According to rev-vdW-DF2, the reaction Mo(N(CH3)2)4(g) + 3 BH3(g) → Mo(s) + 3 BH2N(CH3)2(g) + HN(CH3)2(g) + H2(g) (remark: this method missed its lab check, putting depositions too far uphill) has an electronic contribution to the reaction energy of -6.68 eV, a Gibbs free energy of reaction at 200 °C and 1 bar partial pressure of each gas of -6.98 eV, a Gibbs free energy of reaction at 300 °C and 1 bar partial pressure of each gas of -7.09 eV and a Gibbs free energy of reaction at 400 °C and 1 bar partial pressure of each gas of -7.19 eV.
According to optB88-vdW//rev-vdW-DF2, the reaction Ru(Me-amd)2(CO)2(g) + 8 O3(g) → Ru(s) + 4 CO2(g) + 4 HCN(g) + 2 CO(g) + 7 H2(g) + 8 O2(g) (Me-amd: N,N'-dimethylacetamidinate) (remark: this method missed its lab check, putting depositions too far uphill) has an electronic contribution to the reaction energy of -17.53 eV, a Gibbs free energy of reaction at 200 °C and 1 bar partial pressure of each gas of -29.66 eV, a Gibbs free energy of reaction at 300 °C and 1 bar partial pressure of each gas of -31.84 eV and a Gibbs free energy of reaction at 400 °C and 1 bar partial pressure of each gas of -34.00 eV.
According to optB88-vdW//rev-vdW-DF2, the reaction 5/9 Al3Sc(s) + Al(CH3)2Cl(g) → 2/3 Al4C3(s) + 1/3 ScCl3(s) + 2/9 ScH2(s) + 25/9 H2(g) (remark: this method missed its lab check, putting depositions too far uphill) has an electronic contribution to the reaction energy of -0.96 eV, a Gibbs free energy of reaction at 200 °C and 1 bar partial pressure of each gas of -1.89 eV, a Gibbs free energy of reaction at 300 °C and 1 bar partial pressure of each gas of -1.98 eV and a Gibbs free energy of reaction at 400 °C and 1 bar partial pressure of each gas of -2.07 eV.
At the optB88-vdW//rev-vdW-DF2 level, the reaction Ti(CH3)2Cp2(g) + 2 SiH2I2(g) → TiSi2(s) + 12/5 CpH(g) + 4/5 H2(g) + 4 HI(g) (remark: this method missed its lab check, putting depositions too far uphill) shows an electronic contribution to the reaction energy of 4.10 eV, a Gibbs free energy of reaction at 200 °C and 1 bar partial pressure of each gas of 1.13 eV, a Gibbs free energy of reaction at 300 °C and 1 bar partial pressure of each gas of 0.60 eV and a Gibbs free energy of reaction at 400 °C and 1 bar partial pressure of each gas of 0.07 eV.
According to RPBE//rev-vdW-DF2, the reaction Co(iPr-dad)2(g) + 2 SiH4(g) → CoSi2(s) + 4 CH3CHCH2(g) + 4 HCN(g) + 6 H2(g) (iPr-dad: 1,4-diisopropyl-1,4-diazabutadiene) (remark: this method missed its lab check, putting depositions too far uphill) has an electronic contribution to the reaction energy of 4.08 eV, a Gibbs free energy of reaction at 200 °C and 1 bar partial pressure of each gas of -5.08 eV, a Gibbs free energy of reaction at 300 °C and 1 bar partial pressure of each gas of -6.75 eV and a Gibbs free energy of reaction at 400 °C and 1 bar partial pressure of each gas of -8.41 eV.
At the RPBE//rev-vdW-DF2 level, the reaction Rh(hfac)(CO)2(g) + 1/2 SiH4(g) → Rh(s) + 1/2 SiH3OC(CF3)(CHC(CF3)(O))(g) + 1/2 Hhfac(g) + 2 CO(g) (Hhfac: hexafluoroacetylacetone (enol), hfac: hexafluoroacetylacetonate) (remark: this method missed its lab check, putting depositions too far uphill) shows an electronic contribution to the reaction energy of 1.22 eV, a Gibbs free energy of reaction at 200 °C and 1 bar partial pressure of each gas of 0.05 eV, a Gibbs free energy of reaction at 300 °C and 1 bar partial pressure of each gas of -0.19 eV and a Gibbs free energy of reaction at 400 °C and 1 bar partial pressure of each gas of -0.41 eV.
At the rev-vdW-DF2 level, the reaction Ir(MeCp)(chd)(g) → Ir(s) + 33/4 C(s) + 15/4 CH4(g) (chd: 1,3-cyclohexadiene) (remark: this method missed its lab check, putting depositions too far uphill) shows an electronic contribution to the reaction energy of -5.45 eV, a Gibbs free energy of reaction at 200 °C and 1 bar partial pressure of each gas of -7.22 eV, a Gibbs free energy of reaction at 300 °C and 1 bar partial pressure of each gas of -7.55 eV and a Gibbs free energy of reaction at 400 °C and 1 bar partial pressure of each gas of -7.87 eV.
According to optB88-vdW//rev-vdW-DF2, the reaction 2 AlH3(N(CH3)3)(g) + Rh(CH2CHCH2)(CO)2(g) → RhAl(s) + AlH2(CH2CHCH2)(g) + 2 N(CH3)3(g) + 2 CO(g) + 2 H2(g) (remark: this method missed its lab check, putting depositions too far uphill) has an electronic contribution to the reaction energy of 0.04 eV, a Gibbs free energy of reaction at 200 °C and 1 bar partial pressure of each gas of -2.69 eV, a Gibbs free energy of reaction at 300 °C and 1 bar partial pressure of each gas of -3.20 eV and a Gibbs free energy of reaction at 400 °C and 1 bar partial pressure of each gas of -3.72 eV.
At the RPBE//rev-vdW-DF2 level, the reaction MoO2Cl2(g) + 5 SiH3Cl(g) → MoSi2(s) + SiCl2(g) + 2 SiO(g) + 5 H2(g) + 5 HCl(g) (remark: this method missed its lab check, putting depositions too far uphill) shows an electronic contribution to the reaction energy of 5.39 eV, a Gibbs free energy of reaction at 200 °C and 1 bar partial pressure of each gas of 1.07 eV, a Gibbs free energy of reaction at 300 °C and 1 bar partial pressure of each gas of 0.25 eV and a Gibbs free energy of reaction at 400 °C and 1 bar partial pressure of each gas of -0.59 eV.
According to RPBE//rev-vdW-DF2, the reaction Ti(N(CH3)2)2Cl2(g) + 3 Al(CH3)3(g) → Al3Ti(s) + 2 CH3NCH2(g) + 9/2 C2H6(g) + 2 HCl(g) (remark: this method missed its lab check, putting depositions too far uphill) has an electronic contribution to the reaction energy of 1.43 eV, a Gibbs free energy of reaction at 200 °C and 1 bar partial pressure of each gas of -0.35 eV, a Gibbs free energy of reaction at 300 °C and 1 bar partial pressure of each gas of -0.71 eV and a Gibbs free energy of reaction at 400 °C and 1 bar partial pressure of each gas of -1.07 eV.
At the optB88-vdW//rev-vdW-DF2 level, the reaction Ni(CO)₄(g) + 2 SiH₃N(CH₃)₂(g) → NiSi₂(s) + 2 CH₃NCH₂(g) + 4 CO(g) + 4 H₂(g) (remark: this method missed its lab check, putting depositions too far uphill) shows an electronic contribution to the reaction energy of 4.58 eV, a Gibbs free energy of reaction at 200 °C and 1 bar partial pressure of each gas of -0.31 eV, a Gibbs free energy of reaction at 300 °C and 1 bar partial pressure of each gas of -1.19 eV and a Gibbs free energy of reaction at 400 °C and 1 bar partial pressure of each gas of -2.07 eV.
At the rev-vdW-DF2 level, the reaction 3/2 Zn(C2H5)2(g) + 1/2 [IrCl3]2(g) → Ir(s) + 3/2 ZnCl2(g) + 3/2 C2H4(g) + 3/2 C2H6(g) (remark: this method missed its lab check, putting depositions too far uphill) shows an electronic contribution to the reaction energy of -4.11 eV, a Gibbs free energy of reaction at 200 °C and 1 bar partial pressure of each gas of -5.69 eV, a Gibbs free energy of reaction at 300 °C and 1 bar partial pressure of each gas of -5.99 eV and a Gibbs free energy of reaction at 400 °C and 1 bar partial pressure of each gas of -6.30 eV.